* monoclinic La<sub>3</sub>BiO<sub>3</sub> [C2/m]: r2SCAN mean separation ⟨d⟩ between lanthanum and its 4 closest neighbors 2.440 Å